| formula | symmetry | theory | result |
|---|---|---|---|
| CaPb2IrO6 | P21/c | r2SCAN meta-GGA | enthalpy of formation -1.52 eV atom⁻¹ |
| Mg3Mn3(AsO4)4 | P21/c | HSE06 hybrid DFT | calculated minimum direct band gap 3.64 eV |